Calculations on a neutral arsenic monovacancy (V_{As}) (site 1 of 2) in Ga6PAs5 (P31m, #157) (36-atom cell) with DFT-PBEsol (remark: doubtful) yield a total magnetization of the cell of 0.241 Bohr magnetons and a maximum local spin moment of 0.021 Bohr magnetons.